DFT results

HSE03 run on HfTaVC2 [R3m], (11-20) surface, 6.2 Å film finished: calculated E_gap = 0.00 eV
HSE run on Cd2Zn3S2Te3 [R3m, #160], neutral S vacancy (next to 1 Cd and 3 Zn), cell size N_atoms = 30 finished: mean outward displacement of first-shell atoms from the defect site = 0.199 angstrom, maximum host-atom displacement = 0.923 angstrom
r²SCAN run on Ru4CoAu4 [I4/mmm, #139] (remark: doubtful: the run may have ended in a false, metastable or unconverged electronic or spin state) finished: N(E) within ~0.4 eV of E_F = 1.259 states/eV per atom, DOS spin polarization near E_F = 7.38 %, largest atomic spin magnetic moment = 0.786 μ_B
PET-OMat-S (machine-learned potential) run on Hf2Zr3C2N3 [I4/mmm], (110) surface, 4.6 Å film finished: γ_surf = 1.43 J/m2